DFT results

We ran r2SCAN+SOC on a (11-20)-oriented surface of ZrNbW2N4 (zirconium niobium tungsten nitride) [P-6m2, No. 187] (d_slab = 5.9 Å) and found that its DOS near E_F (about ±0.2 eV) is 0.551 states/eV per atom.
When a Cu_{Au} center in Pt-Au compound Pt3Au2 [P-3m1, No. 164] (1 in every 14 substituted) is calculated with r2SCAN meta-GGA, the a-axis length is 2.787 Å, the c-axis lattice parameter is 11.88 Å, the average distance from the dopant site to its 12 nearest neighbors is 2.790 Å and the per-atom volume change ΔV/V_0 is -0.928 %.
We ran GGA-PBEsol on TiV3Ru2Si4 (titanium vanadium ruthenium silicide) [Amm2, No. 38] and found that its DOS near E_F (about ±0.4 eV) is 0.993 states/eV per atom.
We ran r2SCAN meta-GGA on the Y-Ag-Al compound Y3Ag2Al [P4/mmm, No. 123] and found that its a-axis length is 3.599 Å, its c-axis lattice parameter is 10.99 Å, its mass density is 5.942 g cm⁻³, its mean nearest-neighbor separation is 3.124 Å and its shortest nearest-neighbor distance is 3.112 Å.
We ran DFT-LDA on a (100)-oriented surface of Fe-Ni-Al compound FeNi4Al [C2/m, No. 12] (d_slab = 7.6 Å) and found that its net spin moment is 0.69 μB per atom.
We ran AM05 on the Y-Zn-Al compound Y2ZnAl3 [Fmmm, No. 69] and found that its DOS near E_F (about ±0.4 eV) is 0.515 states/eV per atom.
We ran r2SCAN-L on a Ge_{Al} center in Th-Ni-Al compound ThNiAl [P31m, No. 157] (1 in every 9 substituted) and found that its DOS near E_F (about ±0.4 eV) is 0.588 states/eV per atom.
We ran r2SCAN meta-GGA on a (100)-oriented surface of SrTe2 (strontium telluride) [I4/mcm, No. 140] (d_slab = 10.4 Å) and found that its CBM depth below vacuum is 3.69 eV.